amorphous GeSe2, reaction Ge-Se + HF → Ge-F + H-Se of one molecule with one Ge-Se bond, at one 2.37 Å bond picked as typical, with the attacked Ge bonded to 4 Se, and the leaving Se to 2 Ge at an angle of 98° to the bond by transition-state theory on r2SCAN+rVV10 (remark: not checked against measurements; a learned potential made the glass; the highest of 2 saddles; no tunnelling or back reaction) => base-10 logarithm of the ZPE-inclusive rate prefactor in s⁻¹ at 25 °C 13.9, common logarithm of the rate constant in s⁻¹ at T = 400 °C, given a molecule neighboring the bond 2.5, log10 of the reaction rate per bond in s⁻¹ at 400 °C, in equilibrium with the gas at 1 bar -0.9, base-10 logarithm of the ZPE-inclusive rate prefactor in s⁻¹ at 400 °C 13.0, common logarithm of the rate constant in s⁻¹ at T = 900 °C, given a molecule neighboring the bond 6.6, log10 of the reaction rate per bond in s⁻¹ at 900 °C, in equilibrium with the gas at 1 bar 2.1
Si₄₀C₄₄H₆₀ model of a-SiC:H at 42 at% H, reaction Si-CH3 + CH3OH → Si-OCH3 + CH4 of one molecule with one Si-CH3 bond, at one 1.89 Å bond picked for a low product, with the attacked Si bonded to 4 C, and the leaving C to 3 H and 1 Si at angles of 104°, 109° and 122° to the bond by transition-state theory on r2SCAN+rVV10 (remark: not checked against measurements; the glass is a bond-switching model; no tunnelling or back reaction) => base-10 logarithm of the ZPE-inclusive rate prefactor in s⁻¹ at 900 °C 12.3